HISS run on absorbed moisture (a single H2O, molecular or as two -OH groups) in amorphous indium-gallium-zinc oxide with a metal atom ratio of 2:1:1, at a site beside a void where it rests at charge 0 as two hydroxyls, with O bonded to In at 2.15 Å, In at 2.18 Å, In at 2.45 Å, and O bonded to Zn at 1.95 Å, In at 2.11 Å (remark: a learned potential made the glass; not checked against measurements, and a related check on crystals missed; one site in one model) finished: reaction energy for dissociation of the molecule into two hydroxyls = -0.36 eV
HISS run on one added water molecule (whole or as two hydroxyls) in amorphous In-Ga oxide (In:Ga = 1:2), at a site beside a void where it rests at charge 0 as two hydroxyls, with O bonded to Ga at 1.97 Å, In at 2.20 Å, In at 2.64 Å, and O bonded to Ga at 1.90 Å, Ga at 1.97 Å (remark: a learned potential made the glass; not checked against measurements, and a related check on crystals missed; one site in one model) finished: reaction energy for dissociation of the molecule into two hydroxyls = -1.10 eV
HSE06 run on absorbed moisture (a single H2O, molecular or as two -OH groups) in amorphous indium-gallium-zinc oxide with a metal atom ratio of 3:1:1, at a site beside a void where it rests at charge 0 as two hydroxyls, with O bonded to Zn at 2.05 Å, In at 2.10 Å, In at 2.53 Å, and O bonded to In at 2.19 Å, In at 2.22 Å, In at 2.33 Å (remark: a learned potential made the glass; not checked against measurements, and a related check on crystals missed; one site in one model) finished: reaction energy for dissociation of the molecule into two hydroxyls = -0.57 eV
DD-PBE0 run on one added water molecule (whole or as two hydroxyls) in amorphous Ga-Zn oxide (Ga:Zn = 2:1), at a site beside a void where it rests at charge 0 as two hydroxyls, with O bonded to Zn at 1.98 Å, Zn at 2.31 Å, and O bonded to Ga at 1.91 Å, Zn at 1.98 Å (remark: a learned potential made the glass; not checked against measurements, and a related check on crystals missed; one site in one model; includes a lasting rearrangement of the glass) finished: reaction energy for dissociation of the molecule into two hydroxyls = 0.02 eV
HSE06 run on one added water molecule (whole or as two hydroxyls) in amorphous In-Zn oxide (In:Zn = 1:5), at a site beside a void where it rests at charge 0 as two hydroxyls, with O bonded to Zn at 1.97 Å, Zn at 2.07 Å, Zn at 2.10 Å, and O bonded to Zn at 1.94 Å, Zn at 2.01 Å, In at 2.21 Å (remark: a learned potential made the glass; not checked against measurements, and a related check on crystals missed; one site in one model) finished: reaction energy for dissociation of the molecule into two hydroxyls = -1.00 eV
HSE06 (relaxed in HSE06) run on one added water molecule (whole or as two hydroxyls) in amorphous In-Ga-Zn oxide (In:Ga:Zn = 5:1:6), mean over sites beside voids (remark: a learned potential made the glass; not checked against measurements, and a related check on crystals missed) finished: reaction energy for dissociation of the molecule into two hydroxyls = -0.51 eV
HSE06 (relaxed in HSE06) run on one added water molecule (whole or as two hydroxyls) in amorphous In-Zn oxide (In:Zn = 1:1), at a site beside a void where it rests at charge 0 as two hydroxyls, with O bonded to In at 2.12 Å, Zn at 2.16 Å, Zn at 2.29 Å, and O bonded to Zn at 2.04 Å, In at 2.29 Å, In at 2.33 Å (remark: a learned potential made the glass; not checked against measurements, and a related check on crystals missed; one site in one model; includes a lasting rearrangement of the glass) finished: reaction energy for dissociation of the molecule into two hydroxyls = -0.52 eV
HISS run on one added water molecule (whole or as two hydroxyls) in amorphous In-Zn oxide (In:Zn = 1:3), at a site beside a void where it rests at charge 0 as two hydroxyls, with O bonded to Zn at 2.00 Å, Zn at 2.20 Å, In at 2.30 Å, and O bonded to Zn at 2.04 Å, Zn at 2.15 Å, Zn at 2.19 Å (remark: a learned potential made the glass; not checked against measurements, and a related check on crystals missed; one site in one model; includes a lasting rearrangement of the glass) finished: reaction energy for dissociation of the molecule into two hydroxyls = -0.13 eV
HSE06 run on absorbed moisture (a single H2O, molecular or as two -OH groups) in amorphous indium-gallium-zinc oxide with a metal atom ratio of 1:2:1, mean over near-void sites (remark: a learned potential made the glass; not checked against measurements, and a related check on crystals missed) finished: reaction energy for dissociation of the molecule into two hydroxyls = -0.53 eV
r2SCAN run on one added water molecule (whole or as two hydroxyls) in amorphous InGaZnO4 (cooled at 3 K/ps), at a site beside a void where it rests at charge 0 as two hydroxyls, with O bonded to Zn at 1.94 Å, Zn at 2.10 Å, In at 2.24 Å, and O bonded to Zn at 2.13 Å, In at 2.23 Å, In at 2.26 Å (remark: a learned potential made the glass; not checked against measurements, and a related check on crystals missed; one site in one model) finished: reaction energy for dissociation of the molecule into two hydroxyls = -0.56 eV
DD-PBE0 run on absorbed moisture (a single H2O, molecular or as two -OH groups) in amorphous indium-gallium-zinc oxide with a metal atom ratio of 1:1:2, at a site beside a void where it rests at charge 0 as two hydroxyls, with O bonded to Ga at 1.91 Å, In at 2.13 Å, and O bonded to Zn at 1.98 Å, In at 2.21 Å (remark: a learned potential made the glass; not checked against measurements, and a related check on crystals missed; one site in one model; includes a lasting rearrangement of the glass) finished: reaction energy for dissociation of the molecule into two hydroxyls = -0.27 eV
DD-PBE0 run on one added water molecule (whole or as two hydroxyls) in amorphous Ga-Zn oxide (Ga:Zn = 1:1), at a site beside a void where it rests at charge 0 as two hydroxyls, with O bonded to Ga at 2.01 Å, Zn at 2.10 Å, Ga at 2.14 Å, and O bonded to Ga at 2.01 Å, Zn at 2.04 Å (remark: a learned potential made the glass; not checked against measurements, and a related check on crystals missed; one site in one model) finished: reaction energy for dissociation of the molecule into two hydroxyls = -0.19 eV
HSE06 (relaxed in HSE06) run on one added water molecule (whole or as two hydroxyls) in amorphous In-Ga-Zn oxide (In:Ga:Zn = 1:1:4), mean over sites beside voids (remark: a learned potential made the glass; not checked against measurements, and a related check on crystals missed) finished: reaction energy for dissociation of the molecule into two hydroxyls = -0.68 eV
HISS run on absorbed moisture (a single H2O, molecular or as two -OH groups) in amorphous indium-gallium-zinc oxide with a metal atom ratio of 1:3:2, at a site beside a void where it rests at charge 0 as two hydroxyls, with O bonded to Ga at 1.86 Å, Zn at 1.94 Å, and O bonded to Ga at 1.87 Å (remark: a learned potential made the glass; not checked against measurements, and a related check on crystals missed; one site in one model) finished: reaction energy for dissociation of the molecule into two hydroxyls = -0.21 eV
HSE06 (relaxed in HSE06) run on absorbed moisture (a single H2O, molecular or as two -OH groups) in amorphous indium-gallium-zinc oxide with a metal atom ratio of 3:1:2, at a site beside a void where it rests at charge 0 as two hydroxyls, with O bonded to Zn at 1.90 Å, Zn at 1.96 Å, and O bonded to Zn at 1.93 Å, Zn at 2.04 Å, Zn at 2.13 Å (remark: a learned potential made the glass; not checked against measurements, and a related check on crystals missed; one site in one model; includes a lasting rearrangement of the glass) finished: reaction energy for dissociation of the molecule into two hydroxyls = -1.23 eV
r2SCAN run on one added water molecule (whole or as two hydroxyls) in amorphous In-Ga oxide (In:Ga = 1:1), at a site beside a void where it rests at charge 0 as two hydroxyls, with O bonded to In at 2.13 Å, In at 2.21 Å, and O bonded to In at 2.13 Å, In at 2.14 Å (remark: a learned potential made the glass; not checked against measurements, and a related check on crystals missed; one site in one model) finished: reaction energy for dissociation of the molecule into two hydroxyls = -0.53 eV
r2SCAN run on one added water molecule (whole or as two hydroxyls) in amorphous Ga-Zn oxide (Ga:Zn = 1:5), mean over near-void sites (remark: a learned potential made the glass; not checked against measurements, and a related check on crystals missed) finished: reaction energy for dissociation of the molecule into two hydroxyls = -0.68 eV
r2SCAN run on absorbed moisture (a single H2O, molecular or as two -OH groups) in amorphous indium-gallium-zinc oxide with a metal atom ratio of 2:1:3, at a site beside a void where it rests at charge 0 as two hydroxyls, with O bonded to Ga at 2.02 Å, In at 2.12 Å, and O bonded to Ga at 1.89 Å, Zn at 2.06 Å, In at 2.43 Å (remark: a learned potential made the glass; not checked against measurements, and a related check on crystals missed; one site in one model) finished: reaction energy for dissociation of the molecule into two hydroxyls = -0.44 eV
HISS run on one added water molecule (whole or as two hydroxyls) in amorphous In-Zn oxide (In:Zn = 2:1), at a site beside a void where it rests at charge 0 as two hydroxyls, with O bonded to Zn at 1.99 Å, In at 2.29 Å, In at 2.33 Å, and O bonded to Zn at 1.94 Å, Zn at 2.06 Å, In at 2.37 Å (remark: a learned potential made the glass; not checked against measurements, and a related check on crystals missed; one site in one model; includes a lasting rearrangement of the glass) finished: reaction energy for dissociation of the molecule into two hydroxyls = -1.01 eV
HSE06 run on one added water molecule (whole or as two hydroxyls) in amorphous Ga-Zn oxide (Ga:Zn = 5:1), at a site beside a void where it rests at charge 0 as two hydroxyls, with O bonded to Ga at 1.91 Å, Zn at 2.08 Å, and O bonded to Ga at 1.95 Å, Zn at 2.08 Å, Ga at 2.09 Å (remark: a learned potential made the glass; not checked against measurements, and a related check on crystals missed; one site in one model) finished: reaction energy for dissociation of the molecule into two hydroxyls = -0.40 eV
HSE06 (relaxed in HSE06) run on absorbed moisture (a single H2O, molecular or as two -OH groups) in amorphous indium-gallium-zinc oxide with a metal atom ratio of 1:3:6, at a site beside a void where it rests at charge 0 as two hydroxyls, with O bonded to Zn at 2.02 Å, Zn at 2.12 Å, In at 2.28 Å, and O bonded to Zn at 1.97 Å, Ga at 1.99 Å (remark: a learned potential made the glass; not checked against measurements, and a related check on crystals missed; one site in one model) finished: reaction energy for dissociation of the molecule into two hydroxyls = -0.38 eV
DD-PBE0 run on one added water molecule (whole or as two hydroxyls) in amorphous In-Ga-Zn oxide (In:Ga:Zn = 3:2:1), at a site beside a void where it rests at charge 0 as two hydroxyls, with O bonded to In at 2.11 Å, In at 2.14 Å, and O bonded to Zn at 1.99 Å, In at 2.06 Å (remark: a learned potential made the glass; not checked against measurements, and a related check on crystals missed; one site in one model) finished: reaction energy for dissociation of the molecule into two hydroxyls = -0.36 eV
HSE06 (relaxed in HSE06) run on absorbed moisture (a single H2O, molecular or as two -OH groups) in amorphous indium-gallium-zinc oxide with a metal atom ratio of 5:1:3, at a site beside a void where it rests at charge 0 as two hydroxyls, with O bonded to Zn at 2.03 Å, In at 2.22 Å, In at 2.31 Å, and O bonded to In at 2.13 Å, In at 2.16 Å, In at 2.43 Å (remark: a learned potential made the glass; not checked against measurements, and a related check on crystals missed; one site in one model) finished: reaction energy for dissociation of the molecule into two hydroxyls = -1.46 eV
DD-PBE0 run on one H2O molecule incorporated in a-Ga2O3 (intact or as two OH groups), at a site beside a void where it rests at charge 0 as two hydroxyls, with O bonded to Ga at 1.93 Å, Ga at 2.07 Å, Ga at 2.23 Å, and O bonded to Ga at 1.98 Å, Ga at 2.05 Å (remark: a learned potential made the glass; not checked against measurements, and a related check on crystals missed; one site in one model) finished: reaction energy for dissociation of the molecule into two hydroxyls = -0.28 eV